r2SCAN run on InGaZnO4 (amorphous, low density, 5.24 g/cm³), O atom (bonded to 2 In and 2 Zn; 2.68 Å from the defect) at an O vacancy holding one H (charge -1; as H on metal; the missing O was bonded to 1 In, 1 Ga and 1 Zn; nearest metals Ga at 1.8 Å, Zn at 2.1 Å, In at 2.3 Å, Zn at 2.9 Å and Zn at 3.2 Å) (remark: not checked against measurements; a learned potential made the glass; it may ionize in a larger cell; metals trap two of the electrons, and in HSE06 such forms are almost never as stable as charge +1; without the cell's charged background, about 0.2 eV higher per unit of positive charge; with the core hole its sign may differ) finished: initial-state chemical shift of the O 1s binding energy from its mean in the defect-free film = 0.12 eV, O 1s binding energy shift in the initial-state approximation, relative to the same atom without the defect = 0.32 eV